First-principles data

CsCaAt3 (Cmcm, no. 63) by PBEsol → total (electronic + ionic) dielectric constant 7.5